DFT results

According to PET-OMat-S (machine-learned potential), Al8CoPtNi2 [C2/m] (remark: doubtful: the cell and its end members may not have kept one structure) has a formation energy referenced to the Cmmm phases of Al4PtNi and Al4CoNi of 33.39 meV/atom.